glassy Si–B–O–N (22.9 at.% Si, 15.3 at.% B, 48.2 at.% O and 13.6 at.% N) | r2SCAN (remark: a learned potential made the glass) | static relative permittivity 4.43
glassy Si–Al–O–N (37.1 at.% Si, 2 at.% Al, 28.6 at.% O and 32.3 at.% N) | r2SCAN (remark: a learned potential made the glass) | static relative permittivity 6.43
amorphous Al59Si22Zr19 oxide | r2SCAN (remark: a learned potential made the glass) | static relative permittivity 8.89
amorphous Al67Zr27Hf6 oxide | r2SCAN (remark: a learned potential made the glass) | static relative permittivity 13.2